First-principles data

[r²SCAN+rVV10] one Ni adatom on Cl/Si(100)-(2×1) with Cl–Si–Si–Cl dimers: nearest-neighbour distance to Si at the saddle point for the most facile hop = 2.16 Å, perpendicular height at the transition state for the most favourable hop, referenced to the clean surface's highest atom = -1.08 Å, q_Bader at the saddle point of the easiest hop = -0.02 e, adatom spin moment magnitude (Hirshfeld) at the lowest-barrier hopping saddle point = 0.00 Bohr magnetons